Simulation summary

NbTiGa6 (C2/m) by PBEsol → avg. NN distance at the Ti site (12 neighbors) 2.796 angstrom